## Ni5B2 (C2/c, #15)
r2SCAN results
shear modulus: 86 GPa
Young's modulus: 232 GPa